Calculated properties

- lanthanum copper oxide LaCuO$_{3}$ in Ama2: DFT-r2SCAN electron effective mass m* 2.49 m₀
- vanadium boride VB$_{3}$ in C2/m: DFT (LDA) V/N 7.4 Å^3/atom
- strontium europium iridium germanide SrEuIr$_{4}$Ge$_{4}$ in Cmmm: DFT (LDA) DOS within ~0.2 eV of E$_{F}$ 0.644 states/eV per atom, spin polarization near the Fermi level 56.89 %, maximum site-projected spin moment 6.631 μ_B
- Mo-Ru compound MoRu in Pmmn: DFT-HSE06 computed band-gap energy 0.00 eV; vs experimental value: Mo0.5Ru0.5 (alloy): band gap 0 eV (a metal, no gap)